{"formula": "Hf3Ti3Mo2WCu3", "sg": "Imm2", "xc": "DFT (PBEsol)", "electronic DOS in a window of about ±0.4 eV centered on the Fermi energy [states/eV per atom]": 0.737, "modulus of rigidity (Hill average) [GPa]": 63.16, "Young's modulus (Voigt–Reuss–Hill average) [GPa]": 168.1, "highest phonon frequency at q = 0 for the cell used in the calculation [cm⁻¹]": 250.1, "mixing enthalpy with respect to F-43m HfTiMoCu and F-43m HfTiWCu [meV atom⁻¹]": -0.925, "Poisson's ratio (Voigt–Reuss–Hill average)": 0.331}
{"formula": "Sc4PbGe3", "sg": "Cm, monoclinic", "xc": "DFT (PBEsol)", "electronic DOS in a window of about ±0.4 eV centered on the Fermi energy [states/eV per atom]": 0.546, "highest phonon frequency at q = 0 for the cell used in the calculation [cm⁻¹]": 274.6, "mixing enthalpy with respect to Cmcm ScPb and Cmcm ScGe [meV atom⁻¹]": 65.86}
{"formula": "Ga4Al2N4SbP", "sg": "Cm, monoclinic", "xc": "HSE06 hybrid DFT", "electronic DOS in a window of about ±0.4 eV centered on the Fermi energy [states/eV per atom]": 0.044, "highest phonon frequency at q = 0 for the cell used in the calculation [cm⁻¹]": 667.4}
{"formula": "CrW3Cu4Al4", "sg": "I4mm, tetragonal", "xc": "r2SCAN meta-GGA", "electronic DOS in a window of about ±0.4 eV centered on the Fermi energy [states/eV per atom]": 0.391, "highest phonon frequency at q = 0 for the cell used in the calculation [cm⁻¹]": 324.6, "mixing enthalpy with respect to P4/nmm CrCuAl and P4/nmm WCuAl [meV atom⁻¹]": 9.533}
{"formula": "MgFe2O3", "sg": "C2/m", "case": "at 1.5 GPa", "xc": "N12", "remark": "not the ground state", "electronic DOS in a window of about ±0.4 eV centered on the Fermi energy [states/eV per atom]": 0.631, "largest local spin magnetic moment μ_spin [Bohr magnetons]": 3.302}
{"formula": "B2 MgSc", "sg": "Pm-3m, cubic", "xc": "DFT-LDA", "electronic DOS in a window of about ±0.4 eV centered on the Fermi energy [states/eV per atom]": 1.153}
{"formula": "PdCd2", "sg": "I4/mcm, tetragonal", "xc": "DFT-LDA", "electronic DOS in a window of about ±0.4 eV centered on the Fermi energy [states/eV per atom]": 0.304}
{"formula": "Sc4BiSb3Te4", "sg": "I4mm, tetragonal", "xc": "r2SCAN+SOC", "electronic DOS in a window of about ±0.4 eV centered on the Fermi energy [states/eV per atom]": 0.480}
{"formula": "Cr4Te5Se3", "sg": "R3, rhombohedral", "xc": "r2SCAN meta-GGA", "electronic DOS in a window of about ±0.4 eV centered on the Fermi energy [states/eV per atom]": 0.520, "spin polarisation near the Fermi level [%]": 28.56, "highest phonon frequency at q = 0 for the cell used in the calculation [cm⁻¹]": 236.3, "largest local spin magnetic moment μ_spin [Bohr magnetons]": 3.289, "mixing enthalpy with respect to Pa-3 CrSe2 and Pa-3 CrTe2 [meV atom⁻¹]": 15.28}
{"formula": "FeMn4", "sg": "I4/m", "xc": "r2SCAN meta-GGA", "electronic DOS in a window of about ±0.4 eV centered on the Fermi energy [states/eV per atom]": 0.853, "largest local spin magnetic moment μ_spin [Bohr magnetons]": 2.335}
{"formula": "V3FeO6", "sg": "R3, rhombohedral", "xc": "r2SCAN meta-GGA", "electronic DOS in a window of about ±0.4 eV centered on the Fermi energy [states/eV per atom]": 0.597, "spin polarisation near the Fermi level [%]": 55.71, "largest local spin magnetic moment μ_spin [Bohr magnetons]": 3.618, "mixing enthalpy with respect to R-3c Fe2O3 and R-3c V2O3 [meV atom⁻¹]": -41.18}
{"formula": "La5Nb2O12", "sg": "C2/m, monoclinic", "xc": "r2SCAN+D3(BJ)", "remark": "doubtful: a missing or small moment may come from starting with too little spin, or none", "electronic DOS in a window of about ±0.4 eV centered on the Fermi energy [states/eV per atom]": 0.107}